First-principles data

α-cristobalite SiO₂(101) surface with 4.9 single silanol groups/nm², reaction Y-O-H* + SiCl4 → Y-O-SiCl3* + HCl (next cycle's ligand exchange; following O-H* + YCp3 → O-Y(C5H5)2* + CpH and then O-Y(C5H5)2* + H2O → O-Y(C5H5)(OH)* + CpH and then O-Y(C5H5)(OH)* + H2O → O-Y(OH)2* + CpH; the grafted Y is bonded to three O and one OH of the surface), simulation cell of area 1.63 nm² by rev-vdW-DF2//r2SCAN+rVV10 (remark: not checked against measurements; a surface group had already gained or lost an atom, unlike in the equation; the starting fragment isn't quite the equation's) → binding energy of the reactant to the surface (negative if bound) -1.01 eV, net energy change from isolated reactants to isolated products -0.98 eV, pre-desorption reaction energy E_rxn (vs. separated reactants) -1.48 eV, energy required to desorb the gaseous product 0.50 eV
clean (110) surface of InAs, reaction Ti(NMe2)4 → Ti(NMe2)3* + NMe2* (dissociative adsorption), surface supercell of 1.57 nm² by ωB97M-V//r2SCAN+rVV10 (remark: r2SCAN+rVV10 missed its lab check on barriers; a higher saddle may lie on the way; the saddle covers only a later part of the step) → surface reaction barrier from the adsorbed reactant, E_act 0.55 eV, transition state energy with respect to the isolated reactants -0.92 eV, overall barrier height, largest energy difference between any state and a later, higher one 0.55 eV
single Co adatom on the Cu(111) surface whose outermost layer is one-quarter Pb by r2SCAN+rVV10 (remark: this method missed its lab check on metal adatoms; the added element's arrangement is assumed) → E_ads (vs. isolated atom, negative = bound) -3.293 eV
perovskite phase of NaTaO₃, (001) thin film at an equibiaxial strain of +2%, P1 phase, pseudocubic coordinates with a ≤ b, single-domain response at fixed strain and 0 K by r2SCAN+rVV10 with PBEsol's Born charges and ε∞ (remark: this method missed its lab check; the cell is polar, so this may be a frozen ferroelectric's response; the soft mode is very sensitive to the pseudopotentials) → large-signal out-of-plane permittivity over ±1 MV/cm 70.8, induced polarization along the film normal at E = 1 MV/cm (stiffer bias polarity) 5.82 μC/cm2, stored energy density U (E = 1 MV/cm, out of plane, stiffer polarity) 2.88 J/cm³
a-InGaZnO (In:Ga:Zn = 1:4:1), O atom (bonded to 2 Ga and 1 Zn at 1.85 to 1.94 Å), non-defective cell, melt-quench realization 8 by HSE06 on r2SCAN geometries (remark: such values missed their lab check; a learned potential made the glass) → ¹⁷O quadrupole coupling constant (C_Q) 4.72 MHz
ZnInGaO₄ (R3m), substitutional germanium impurity at the gallium site, ordered host, 1×10²⁰ defects per cm³ in charge state +1, excluding free-carrier scattering by r2SCAN + T-matrix and Boltzmann transport (remark: this method missed its lab check on dopants that give free carriers; the defect's scattering is probably a little low; the real, disordered material conducts heat much less well) → average phonon-defect scattering rate at 1.5 THz due to force-constant changes only 0.15 ns⁻¹
Al(N(CH3)2)(acac) adsorbed on Al-terminated NiAl(100), acac: acetylacetonate by rev-vdW-DF2 (remark: this method missed its lab check) → formation energy referenced to solid Al and gas-phase CH₄, H₂O, NH₃ and H₂ 2.03 eV
EtSH adsorbed on bare rutile GeO2(110), molecular adsorption, coverage 0.93 nm⁻² by rev-vdW-DF2//r2SCAN+rVV10 (remark: not checked against measurements; depends on the slab's thickness) → adsorption energy, negative when adsorption is favourable -1.40 eV
MgZn₃Se₄ (P4̄3m), substitutional platinum impurity at the magnesium site, alloy with ordered site occupancies, growth conditions best suited to forming the defect, μ_Pt − μ_Pt(elemental) = -0.21 eV, μ_Mg − μ_Mg(elemental) = -2.36 eV by r2SCAN with HSE06 band edges (remark: the defect may not keep this charge in a larger cell; an unsure finite-size correction; not checked against measurements) → defect formation energy ΔH_D,q (q = +3, E_F = E_V) 1.38 eV
bare AlN (101̄0) substrate, surface Al atom (bonded to 3 N, and to N of the adsorbate; 0.1 Å above the adsorbate-free surface's top heavy atom; one of 2 alike) beside intact adsorbed Hf(NEtMe)4, θ = 0.59 nm⁻² by PBEsol ΔSCF on r2SCAN+rVV10 geometries (remark: its lab check passed, but had no case like this; partly dissociated, with a bond stretched by over 18%; at best metastable, as a reacted form is lower) → Al 2p3/2 core-level shift with respect to the substrate line -0.17 eV
CH₄ oxidative addition at Ir(Me-amd)(CO)₂ forming IrH(Me-amd)(CH₃)(CO)₂ in the gas phase, Me-amd: N,N'-dimethylacetamidinate by transition-state theory with Eckart tunneling on ωB97M-V//ωB97X-D3(BJ) (remark: this method missed its lab check on rates; may be far slower at low pressure) → log10(k_∞/k_coll) at 100 °C -24.4, log10(k_∞/k_coll) at 200 °C -20.0, log10(k_∞/k_coll) at 300 °C -17.1, log10(k_∞/k_coll) at 400 °C -15.1
Mo(N(CH3)2)4 adsorbed on Mo(321) precovered with 6.6 CO per nm², A = 1.67 nm² by r2SCAN+rVV10//rev-vdW-DF2 (remark: the same calculation in rev-vdW-DF2 missed its lab check on clean surfaces; the layer rearranges into a higher form than its reference, and a lower one may exist; an adsorbed state may be short-lived) → coverage-induced change in adsorption energy from the clean surface (positive if weaker) 1.81 eV
the reaction cyclo[CH2CH2CH2CH2CHCH]* → cyclo[CH2CH2CH2CHCHCH]* + H* on Al/Ru-terminated RuAl(110) by harmonic transition-state theory on r2SCAN+rVV10//rev-vdW-DF2 (remark: the same calculation in rev-vdW-DF2 missed its lab check on barriers; the slab's lower magnetic state isn't used) → log10 of the rate constant of the forward reaction in s⁻¹ at 200 °C 12.9, log10 of the rate constant of the forward reaction in s⁻¹ at 300 °C 12.9, log10 of the rate constant of the forward reaction in s⁻¹ at 400 °C 12.8, log₁₀(k_−1/s⁻¹), reverse step, per site with θ = 1 for each reacting adsorbate, T = 300 °C 6.6, log10 γ at 300 °C, γ = reaction probability per gas-surface collision 0.0
gas-phase proton-transfer reaction Sn(CH₃)₂(NH₂)₂ + NH₃ → Sn(CH₃)(NH₂)₃ + CH₄ by CCSD(T)//ωB97X-D3(BJ) → 298 K reaction enthalpy -24.1 kJ/mol
reaction Cu(hfac)(cod)(g) + 3 Al(C2H5)3(g) → CuAl2(s) + Al(C2H5)2(hfac)(g) + cod(g) + 7 C2H4(g) + 7/2 H2(g), cod: 1,5-cyclooctadiene, hfac: hexafluoroacetylacetonate by r2SCAN+rVV10//rev-vdW-DF2 (remark: this method missed its lab check, putting depositions too far uphill) → electronic contribution to the reaction energy 4.40 eV, reaction Gibbs energy at 200 °C with all gaseous species at partial pressures of 1 bar -1.74 eV, reaction Gibbs energy at 300 °C with all gaseous species at partial pressures of 1 bar -2.82 eV, reaction Gibbs energy at 400 °C with all gaseous species at partial pressures of 1 bar -3.89 eV
aqueous-phase hydrolysis of the Ta-O linkage by water in the TaO(OH)₂-OTaO(OH)₂ cluster representing Ta₂O₅, no additional explicit waters, 1 M etchant, hydrolysis path by PBE0-D3(BJ)/SMD//B3LYP-D4 (remark: this method missed its lab check; includes the metal's uptake of water; the metal may hold too few waters; forms with a further bridge, which can be much lower, were left out) → free energy of the pre-reaction complex with respect to the isolated reactants at 25 °C -10.0 kJ/mol, ΔG‡ (Ta–O cleavage, 25 °C, vs. separated reactants) 34.3 kJ/mol, relative free energy of the product complex (PC) at 25 °C, with the sum of the isolated reactants set to zero 13.5 kJ/mol
MoSi2 (I4/mmm), Be on Mo's site, rich limits set by the pure elements or spontaneous vacancies, ignoring other compounds by PBEsol on r2SCAN geometries (remark: not checked against measurements; may not be converged with the cell's size) → defect formation energy of dissolved Be, Mo-rich chemical potentials, bulk Be reference 3.87 eV, defect formation energy of dissolved Be, Si-rich chemical potentials, bulk Be reference 2.06 eV
monolayer AgSbP₂S₆ with a CuInP₂S₆-type structure, after relaxation of an initially polar structure by LDA (remark: not checked against measurements; another form is lower than the polar one) → VBM relative to the vacuum level above -5.873 eV, conduction band minimum relative to the top vacuum level -4.224 eV
wurtzite GaN (P63mc), Zn on Ga's site next to Zn on Ga's site, charge -1, spin 1/2, about Cs symmetry, nucleus: Ga with 4 N at 1.92 to 1.96 Å, 3.69 Å from the atom with the most spin, mean of 2 alike by HSE06 → e²qQ/h for ⁶⁹Ga -8.87 MHz, EFG asymmetry (V_xx − V_yy)/V_zz 0.20, site spin magnetisation (Voronoi-cell integration) -0.002 electrons, integrated s spin density inside the atomic PAW sphere -0.001 electrons, p-projected spin magnetization within the atom's PAW sphere -0.002 electrons, d contribution to the site's PAW-sphere spin magnetisation 0.001 electrons
a-InGaZnO (In:Ga:Zn = 3:2:1), Ga atom (bonded to 4 O; 2.67 Å from the defect) at an O vacancy (charge +2; the missing O was bonded to 1 In and 2 Ga; nearest metals In at 1.9 Å, Ga at 2.2 Å, Ga at 2.7 Å, Ga at 3.4 Å and Ga at 3.5 Å) by HSE06 on r2SCAN geometries (remark: such values missed their lab check; a learned potential made the glass; includes a lasting rearrangement of the glass; the sign means little, as η is near 1) → ⁷¹Ga quadrupolar coupling constant C_Q 17.7 MHz
reaction AlH2(iPr-amd)* → AlH2* + iPr-amd* on Al-terminated Ni2Al3(10-11), iPr-amd: N,N'-diisopropylacetamidinate by RPBE//rev-vdW-DF2 (remark: this method puts whole depositions too far uphill) → ΔE of reaction with adsorbates at infinite separation -0.86 eV
ZB GaAs, gallium monovacancy adjacent to a substitutional silicon impurity at the arsenic site, charge -1, spin 1/2, about Cs symmetry, nucleus: Ga with 4 As at 2.45 to 2.47 Å, 2.46 Å from the atom with the most spin, mean of 2 alike by HSE06 (remark: this charge is never the stable one) → site spin magnetisation (Voronoi-cell integration) 0.020 electrons, integrated s spin density inside the atomic PAW sphere -0.003 electrons, p-projected spin magnetization within the atom's PAW sphere 0.006 electrons, d contribution to the site's PAW-sphere spin magnetisation 0.009 electrons
amorphous gallium zinc oxide with an atomic Ga:Zn ratio of 1:1, O vacancy holding one H (charge 0; as H on metal; the missing O was bonded to 1 Ga and 3 Zn; nearest metals Zn at 1.9 Å, Zn at 2.1 Å, Ga at 2.1 Å, Zn at 3.0 Å and Ga at 3.3 Å) by HSE06 (remark: not checked against measurements; a learned potential made the glass; the structure isn't a minimum in HSE06; it may ionize in a larger cell) → energy relative to the average of the two neighboring charge states (positive if this form is never stable) 0.43 eV
the aqueous oxidation of the Si-Si bond of SiH(OH)-Si on an edge of a ten-atom cage cut from silicon and capped with H, as on a (100) face (a cluster model of silicon) by H2SO5, 3 further explicit waters, etchant at 1 mol/L, its parts already together, multistep oxidation by PBE0-D3(BJ)/SMD//B3LYP-D4 (remark: this method missed its lab check) → free energy of the pre-reaction complex with respect to the isolated reactants at 25 °C 12.7 kJ/mol, ΔG_TS1 vs. isolated reactants (Si–O bond making plus 2 H transfers, T = 25 °C) 87.6 kJ/mol, ΔG(INT) vs. separated reactants (adduct, 25 °C) 82.0 kJ/mol, Gibbs free energy of TS2 (Si–O formation, Si–Si and O–O cleavage, H transfer) relative to the separated reactants at 25 °C 91.0 kJ/mol, relative free energy of the product complex (PC) at 25 °C, with the sum of the isolated reactants set to zero -464.5 kJ/mol